Simulation summary

Sn4Pb (I4/m, no. 87); MS-PBEl; V/N 27.7 Å^3/atom
ordered Mg0.25Zn0.75S0.5Se0.5 (R3m, no. 160), +0.5% uniaxial strain along [0001]; PBEsol; V/N 21.6 Å^3/atom
MgZn2SeTe2 (P3m1, no. 156); PBEsol; V/N 27.6 Å^3/atom
Ag2ZrCl6 (R-3, no. 148), -1% biaxial strain in the (0001) plane; r2SCAN+D3(BJ); V/N 24.1 Å^3/atom
Al2Se2Te (I4_1md, no. 109), -3% uniaxial strain along [100]; PET-OMAD-S (machine-learned potential); V/N 27.6 Å^3/atom
D03 Cu3Al, +0.75% uniaxial strain along [111]; PBEsol; V/N 12.0 Å^3/atom
ordered Sr0.5Ca0.5GeSe2 (P2/m, no. 10), +1.2% biaxial strain in the (001) plane; WC; V/N 25.6 Å^3/atom
Mg3BeP2O (P4/mmm); PBEsol; V/N 16.9 Å^3/atom
BaBe2P2 (I4/mmm, no. 139); SCAN; V/N 18.0 Å^3/atom
Ti2WAl9 (Fmmm, no. 69); BEEF-vdW; V/N 15.5 Å^3/atom
Sc2WB6 (P6/mmm); r2SCAN; V/N 9.3 Å^3/atom
V3N (P6322); HSE06; V/N 11.1 Å^3/atom